monoclinic In2Au3AgPd6 (Cm) | HSE06 hybrid DFT | density of states within about 0.4 eV of the Fermi level 0.207 states/eV per atom
cubic trimanganese silicide (Pm-3n) | MS-PBEl | density of states within about 0.4 eV of the Fermi level 1.220 states/eV per atom | spin polarisation near the Fermi level 36.55 % | largest spin moment on one atom 0.744 μB [experiment: Mn3Si (DO3, Fm-3m): ordered moment 0.19 μB (for Mn, A,C site)]
rhombohedral IrCo3Sc2 (R-3m) | HSE06 hybrid DFT (remark: doubtful: a missing or small moment may come from starting with too little spin, or none) | density of states within about 0.4 eV of the Fermi level 0.726 states/eV per atom | highest zone-centre vibration of the computed cell 300.4 cm⁻¹
trigonal Pt4HfSe9Te (P3m1) | r2SCAN meta-GGA | density of states within about 0.4 eV of the Fermi level 0.206 states/eV per atom
hexagonal GaTi3C2 (P63/mmc) | LAK | density of states within about 0.4 eV of the Fermi level 0.275 states/eV per atom
tetragonal La2Mg (P4/mmm) | r²SCAN+SOC | density of states within about 0.4 eV of the Fermi level 1.195 states/eV per atom
MgHfNi2 (Immm) | r²SCAN+rVV10 | density of states within about 0.4 eV of the Fermi level 0.648 states/eV per atom
KRb3In4Pb2Sn2 (I4mm) | DFT-LDA (remark: doubtful) | density of states within about 0.4 eV of the Fermi level 0.303 states/eV per atom
CoWMo6 (C2/m) | HSE06 hybrid DFT (remark: not the ground state) | density of states within about 0.4 eV of the Fermi level 0.461 states/eV per atom | spin polarisation near the Fermi level 0.17 % | highest zone-centre vibration of the computed cell 270.8 cm⁻¹ | largest spin moment on one atom 2.105 μB
Sn3WSSe7 (Pm) | mTASK | density of states within about 0.4 eV of the Fermi level 0.170 states/eV per atom
C1b RhMnSb | AM05 | density of states within about 0.4 eV of the Fermi level 0.665 states/eV per atom | spin polarisation near the Fermi level 11.76 % | largest spin moment on one atom 3.535 μB
trigonal In2NAs (P3m1) | PBEsol+SOC | density of states within about 0.4 eV of the Fermi level 0.143 states/eV per atom
cubic GaGd3C (Pm-3m) | DFT (PBEsol) | density of states within about 0.4 eV of the Fermi level 0.594 states/eV per atom | spin polarisation near the Fermi level -15.49 % | highest zone-centre vibration of the computed cell 473.4 cm⁻¹ | largest spin moment on one atom 6.914 μB
Cd2InBi (P4/mmm) | optB88-vdW | density of states within about 0.4 eV of the Fermi level 0.474 states/eV per atom
Mg3La3Cu2AuZn3 (Imm2) | BEEF-vdW | density of states within about 0.4 eV of the Fermi level 0.608 states/eV per atom | energy of mixing from MgLaCuZn and MgLaAuZn in the F-43m structure 1.715 meV/atom
tetragonal Ga3BaSi (I4mm) | r2SCAN meta-GGA | density of states within about 0.4 eV of the Fermi level 0.228 states/eV per atom